amorphous InGaZnO4 of low density (4.75 g/cm³), H atom (of a hydroxyl; nearest O at 0.975 and 2.14 Å; its O has Zn at 2.09 Å (which has 4 O), Zn at 2.11 Å (4 O), In at 2.26 Å (6 O)) at interstitial H (charge +1; as a hydroxyl; nearest metals Zn at 2.4 Å, In at 2.5 Å, Zn at 2.6 Å, Ga at 3.3 Å and Ga at 3.7 Å)
functional: DFT-r2SCAN
remark: such values missed their lab check, which had only other elements; a learned potential made the glass
²H quadrupole coupling constant C_Q: 0.271 MHz
electric-field-gradient (EFG) asymmetry η: 0.02